First-principles data

| crystal | symmetry | system | functional | average surface energy of the two slab faces [J/m^2] | average tensile surface stress (τ11 + τ22)/2 [N/m] |
|---|---|---|---|---|---|
| scandium zirconium nitride (Sc6Zr2N) | C2/c, #15 | (110) facet, terminated by half a plane of Sc over Sc and Sc and, on the other side, terminated by half a plane of Sc over Sc2N | DFT (r2SCAN) | 1.50 | 1.0 |